Simulation summary

Q: What does PBEsol on HSE06 geometries give for an osmium substitutional on zirconium in m-ZrO2 (charge +1, spin 3/2, about C1 symmetry, nucleus: Zr with 7 O at 2.04 to 2.35 Å, 3.38 Å from the atom with the most spin) (remark: hardly checked against measurements for such a metal; the isotropic part is numerically unsure by about 3 MHz; the isotropic part lacks core polarization)?
A: The isotropic ⁹¹Zr hyperfine coupling a is -6.50 MHz.